| formula | case | method | remark | average magnitude of C_Q(⁶⁷Zn) over 7 such Zn sites [MHz] | min abs(C_Q) of ⁶⁷Zn over 7 sites where the atom is Zn [MHz] | upper end of the range of ⁶⁷Zn C_Q magnitudes across 7 sites occupied by zinc [MHz] | site-to-site variation in the absolute ⁶⁷Zn quadrupole coupling constant C_Q (1σ, 7 zinc sites) [MHz] |
|---|---|---|---|---|---|---|---|
| a-InGaZnO$_4$ (cooling rate 3 K/ps) | nearest metal to an H on metal at an O vacancy holding one H (charge +1) | r²SCAN | such values missed their lab check; a learned potential made the glass; some sites include a lasting rearrangement of the glass | 22.2 | 9.8 | 29.7 | 6.9 |